HSE06 + spin-orbit coupling predicts that the junction between Ge and Ge0.6875Si0.3125, strained to Si (001) has a band offset CBM(second layer) − CBM(first layer) of -0.145 eV, a band offset VBM(first layer) − VBM(second layer) of 0.341 eV, a theoretical band gap Eg of the first layer of 0.455 eV and a theoretical band gap Eg of the second layer of 0.651 eV.

HSE06 + spin-orbit coupling gives the junction between GaSb0.4375As0.5625 and Al0.6875In0.3125P, strained to GaAs (001) a band offset CBM(second layer) − CBM(first layer) of -0.165 eV, a band offset VBM(first layer) − VBM(second layer) of 1.39 eV, a theoretical band gap Eg of the first layer of 0.866 eV and a theoretical band gap Eg of the second layer of 2.09 eV.

a dielectric-dependent hybrid + spin-orbit coupling predicts that the junction between β-Al0.25In0.5Ga1.25O3 and β-In0.25Al0.75GaO3, strained to β-Al0.75In0.5Ga0.75O3 (−201) has a band offset CBM(second layer) − CBM(first layer) of 0.422 eV, a theoretical band gap Eg of the first layer of 4.63 eV and a theoretical band gap Eg of the second layer of 5.30 eV.

HSE06 + spin-orbit coupling predicts that In0.125Ga0.875As0.625Sb0.375/Al0.4375Ga0.5625As0.4375Sb0.5625 on InP(001) has a band offset CBM(second layer) − CBM(first layer) of 0.591 eV, a band offset VBM(first layer) − VBM(second layer) of 0.0965 eV, a theoretical band gap Eg of the first layer of 0.596 eV and a theoretical band gap Eg of the second layer of 1.28 eV.

HSE06 + spin-orbit coupling gives the junction between Ga0.125In0.875As and In0.25Al0.75As0.6875Sb0.3125, strained to In0.375Al0.625As (001) a band offset CBM(second layer) − CBM(first layer) of 1.05 eV, a band offset VBM(first layer) − VBM(second layer) of 0.0948 eV, a theoretical band gap Eg of the first layer of 0.376 eV and a theoretical band gap Eg of the second layer of 1.52 eV.

HSE06 + spin-orbit coupling predicts that the junction between Sn0.125Ge0.875 and Ge0.6875Si0.3125, strained to Si0.5Ge0.5 (001) has a band offset CBM(second layer) − CBM(first layer) of 0.0149 eV, a band offset VBM(first layer) − VBM(second layer) of 0.583 eV and a theoretical band gap Eg of the second layer of 0.892 eV.

HSE06 + spin-orbit coupling predicts that the junction between Ge0.90625Si0.09375 and Ge0.6875Si0.3125, strained to Si0.75Ge0.25 (001) has a band offset CBM(second layer) − CBM(first layer) of -0.0948 eV, a band offset VBM(first layer) − VBM(second layer) of 0.232 eV, a theoretical band gap Eg of the first layer of 0.634 eV and a theoretical band gap Eg of the second layer of 0.771 eV.

HSE06 + spin-orbit coupling gives the junction between GaSb0.75As0.25 and Al0.875In0.125As, strained to InP (001) a band offset CBM(second layer) − CBM(first layer) of 0.0460 eV, a band offset VBM(first layer) − VBM(second layer) of 0.999 eV, a theoretical band gap Eg of the first layer of 0.634 eV and a theoretical band gap Eg of the second layer of 1.68 eV.

HSE06 + spin-orbit coupling predicts that the junction between GaSb0.75As0.25 and AlAs, strained to In0.3125Ga0.6875As (110) has a band offset CBM(second layer) − CBM(first layer) of 0.0601 eV, a band offset VBM(first layer) − VBM(second layer) of 1.35 eV, a theoretical band gap Eg of the first layer of 0.480 eV and a theoretical band gap Eg of the second layer of 1.90 eV.

HSE06 + spin-orbit coupling gives Al0.6875Ga0.3125N/In0.125Ga0.875N on GaN(0001) a band offset CBM(second layer) − CBM(first layer) of -1.17 eV, a theoretical band gap Eg of the first layer of 4.45 eV and a theoretical band gap Eg of the second layer of 2.75 eV.

HSE06 + spin-orbit coupling predicts that the junction between GaSb0.6875As0.3125 and Al0.9375In0.0625As, strained to In0.21Al0.79As (110) has a band offset CBM(second layer) − CBM(first layer) of 0.143 eV, a band offset VBM(first layer) − VBM(second layer) of 1.34 eV, a theoretical band gap Eg of the first layer of 0.459 eV and a theoretical band gap Eg of the second layer of 1.94 eV.

HSE06 + spin-orbit coupling gives the junction between In0.625Ga0.375As0.875P0.125 and In0.5Al0.5As0.5P0.5, strained to InP (001) a band offset CBM(second layer) − CBM(first layer) of 0.749 eV, a band offset VBM(first layer) − VBM(second layer) of 0.368 eV, a theoretical band gap Eg of the first layer of 0.659 eV and a theoretical band gap Eg of the second layer of 1.78 eV.